Simulation summary

r2SCAN+rVV10 predicts that the (10-15) face of WSeS (tungsten sulfoselenide) (space group P-6m2) (remark: may be polar) has a γ_surf of 1.15 J m⁻².
DFT-r2SCAN gives YSiBr5 (space group P21/m) a modulus of rigidity of 3 GPa and a Young's modulus E of 8 GPa.
G0W0@r2SCAN predicts that ZnIn3N4 (space group P-43m) (start: r²SCAN) has a G_0W_0(r²SCAN) QP spectral weight Z at the Fermi energy of 0.60, a G0W0 band narrowing at the Fermi level (r2SCAN starting point) of 3 % and an occupied bandwidth from G₀W₀ on top of r²SCAN of 5.90 eV.
DFT-r2SCAN predicts that SmPd5Au4 (space group P4/m) has a mean atomic volume of 17.1 A^3/atom.
G0W0@r2SCAN (with r2SCAN's spin-orbit coupling added) gives HgZn4Te5 (space group R3m) a theoretical lowest direct energy gap at the G0W0 level including spin–orbit interaction of 1.35 eV and a theoretical difference between the direct and fundamental band gaps (G0W0+SOC) of 0.00 eV.
DFT-r2SCAN predicts that BeGeSe3 (space group Cc) has a theoretical direct gap Eg^dir of 1.30 eV.
r2SCAN+U gives LaTiRuO6 (space group P6322) a total magnetic moment per atom of 0.00 μB/atom.
DFT-r2SCAN predicts that the (111) face of Ca6HfO8 (space group Fm-3m) has a γ_surf of 1.60 J m⁻².
linear response in r2SCAN predicts that HfTa3Nb4 (space group Im-3m) has a total EPC strength of 1.53.
r2SCAN+rVV10 predicts that Li3ScAt6 (space group C2/m) has a mean atomic volume of 34.4 A^3/atom.
DFT-r2SCAN predicts that CaBiO3 (space group R3) has a calculated density of 6.60 g cm⁻³, a ΔE vs. competing phases of 20 meV per atom and a cohesive energy of the solid of 4.57 eV/atom.
DFT-r2SCAN predicts that the (110) surface of MgGa2GeN4 (space group Pmn21) has a γ_surf of 1.73 J m⁻².